Simulation summary

Task: estimate the DFT-r2SCAN result for C3 Pa1 Y1 (space group P4/nmm).
Answer: calculated density 7.77 g/cm3, atomisation energy per atom 7.09 eV per atom and total DOS at the Fermi energy 0.38 per eV per atom

Task: estimate the HSE06+SOC result for the Hg0.6875Mg0.3125S0.3125Te0.6875/Hg0.375Cd0.625Se0.625Te0.375 heterojunction (substrate: CdTe(001)).
Answer: conduction-band edge of Hg0.375Cd0.625Se0.625Te0.375 above that of Hg0.6875Mg0.3125S0.3125Te0.6875 -0.162 eV, valence-band edge of Hg0.6875Mg0.3125S0.3125Te0.6875 above that of Hg0.375Cd0.625Se0.625Te0.375 0.0828 eV, computed band gap Eg of Hg0.6875Mg0.3125S0.3125Te0.6875 0.472 eV and computed band gap Eg of Hg0.375Cd0.625Se0.625Te0.375 0.393 eV

Task: estimate the r²SCAN+rVV10 with HSE06 band edges result for the Ta(110)–orthorhombic perovskite-type LaScO3(001) interface.
Answer: Schottky barrier to the conduction band 1.86 eV

Q: What does DFT-r2SCAN give for β1-trinickel silicide (partner: Zn(0001), face: (1 0 0))?
A: The W_adh with Zn(0001) (DFT, r²SCAN) is 3.18 J/m² and the adhesion-to-cohesion ratio for contact with zinc (0001) at the r²SCAN level is 4.08.

Task: estimate the HSE06+SOC result for the InGaAs (In fraction 0.1875)/In0.1875Ga0.8125As0.875P0.125 heterojunction (substrate: GaAs(001)).
Answer: conduction-band edge of In0.1875Ga0.8125As0.875P0.125 above that of In0.1875Ga0.8125As 0.0707 eV, valence-band edge of In0.1875Ga0.8125As above that of In0.1875Ga0.8125As0.875P0.125 0.0593 eV, computed band gap Eg of In0.1875Ga0.8125As 1.03 eV and computed band gap Eg of In0.1875Ga0.8125As0.875P0.125 1.16 eV

Task: estimate the a dielectric-dependent hybrid+SOC result for the BaHf0.25Sn0.75O3/SrZr0.75Hf0.25O3 heterojunction (substrate: BaHf0.25Sn0.75O3(001)).
Answer: valence-band edge of BaHf0.25Sn0.75O3 above that of SrZr0.75Hf0.25O3 0.0127 eV, computed band gap Eg of BaHf0.25Sn0.75O3 4.52 eV and computed band gap Eg of SrZr0.75Hf0.25O3 5.99 eV

Q: What does r²SCAN+rVV10 give for WC(10-10) (P-6m2) grown on Mo2B(001) (I4/mcm), fit 2?
A: The W_sep is 6.51 J/m², the shortest interfacial contact distance is 2.10 angstrom and the Φ(WC) − Φ(Mo2B) is 0.707 eV.

Q: What does r²SCAN+rVV10 with HSE06 band edges give for a NaF(100) (Fm-3m)/Si2N2O(110) (Cmc2_1) stack?
A: The valence-band edge of NaF above that of Si2N2O is -3.07 eV and the conduction-band edge of NaF above that of Si2N2O is -0.885 eV.

Task: estimate the r²SCAN+rVV10 with HSE06 band edges result for a BaSnF6(11-20) (R-3)/Si(111) (Fd-3m) stack, fit 2.
Answer: valence-band edge of BaSnF6 above that of Si -5.94 eV and conduction-band edge of BaSnF6 above that of Si 0.695 eV

Task: estimate the r²SCAN+rVV10 result for TaS2(0001) (P6_3/mmc) grown on PtGe(101) (Pnma).
Answer: W_sep 1.21 J/m², shortest interfacial contact distance 2.38 angstrom and Φ(TaS2) − Φ(PtGe) 1.09 eV

Q: What does r²SCAN+rVV10 give for GaN(10-10) (P6_3mc) grown on SrAu2O4(100) (I4_1/a)?
A: The W_sep is 2.28 J/m², the shortest interfacial contact distance is 1.48 angstrom and the interfacial dipole is -0.495 eV.

Task: estimate the r²SCAN+rVV10 result for MgCl2(0001) (P-3m1) grown on CdTe(111)B (F-43m), fit 2.
Answer: W_sep 0.205 J/m², shortest interfacial contact distance 2.78 angstrom and interfacial dipole -0.530 eV

Task: estimate the r²SCAN+rVV10 with HSE06 band edges result for Fd-3m C(100) on P-3m1 SrMg2N2(10-11).
Answer: valence-band edge of C above that of SrMg2N2 -0.965 eV and conduction-band edge of C above that of SrMg2N2 1.39 eV

Q: What does r²SCAN+rVV10 with HSE06 band edges give for a La2Zr2O7(110) (Fd-3m)/As2Se3(010) (P2_1/c) stack?
A: The valence-band edge of La2Zr2O7 above that of As2Se3 is -1.12 eV and the conduction-band edge of La2Zr2O7 above that of As2Se3 is 2.46 eV.

Task: estimate the r²SCAN+rVV10 result for In(110) (I4/mmm) grown on LiZnN(110) (F-43m) (remark: this method failed a lab check: work of separation).
Answer: W_sep 1.00 J/m²

Q: What does r²SCAN+rVV10 give for Ca3AsN(110) (Pnma) grown on Ag2GeS3(010) (Cmc2_1)?
A: The W_sep is 1.68 J/m², the shortest interfacial contact distance is 1.80 angstrom and the interfacial dipole is -2.05 eV.

Task: estimate the r²SCAN+rVV10 with HSE06 band edges result for a film of Ho(10-10) (P6_3/mmc) on KF(100) (Fm-3m) (remark: this method failed a lab check: a barrier's change between two metals on one substrate; 4f levels left out).
Answer: Schottky barrier to the conduction band 0.720 eV and Schottky barrier to the valence band 7.68 eV

Task: estimate the r²SCAN with HSE06 band edges result for the Si(100)–V3Ge interface.
Answer: Schottky barrier to the conduction band 0.455 eV and Schottky barrier to the valence band 0.664 eV

Task: estimate the r²SCAN+rVV10 result for InTe(111) (Fm-3m) grown on MgAl2O4(111) (Fd-3m) (remark: this method failed a lab check: work of separation).
Answer: W_sep 1.71 J/m²

Task: estimate the r²SCAN+rVV10 result for Cu2SnS3(010) (Cc) grown on GeTe(110) (Fm-3m).
Answer: W_sep 0.606 J/m², shortest interfacial contact distance 2.36 angstrom and interfacial dipole 0.187 eV

Q: What does r²SCAN+rVV10 give for Li2Se(110) (Fm-3m) grown on SiSe2(010) (Ibam)?
A: The W_sep is 0.192 J/m², the shortest interfacial contact distance is 3.05 angstrom and the interfacial dipole is 0.271 eV.

Q: What does r²SCAN+rVV10 give for VH2(111) (Fm-3m) grown on Li3Sb(111) (Fm-3m)?
A: The shortest interfacial contact distance is 1.80 angstrom and the interfacial dipole is 1.28 eV.

Q: What does r²SCAN+rVV10 with HSE06 band edges give for Ru(0001) on MgCO3(10−14) (calcite structure)?
A: The Schottky barrier to the conduction band is 2.82 eV.

Task: estimate the HSE06+SOC result for the GaAs/AlP heterojunction (substrate: GaAs(110)).
Answer: conduction-band edge of AlP above that of GaAs -0.179 eV, valence-band edge of GaAs above that of AlP 0.924 eV, computed band gap Eg of GaAs 1.30 eV and computed band gap Eg of AlP 2.05 eV